HSE predicts that Te_Si in diamond cubic silicon (charge +1, spin 1/2, about Td symmetry, nucleus: Si with 4 Si at 2.35 to 2.36 Å, 5.76 Å from the atom with the most spin, mean of 12 alike) (remark: probably depends on the cell's size; sensitive to the k-mesh; the isotropic part lacks core polarization) has an isotropic hyperfine constant a(²⁹Si) of -16.4 MHz and a ²⁹Si dipolar hyperfine coupling T (A∥ = a_iso + 2T) of -0.27 MHz.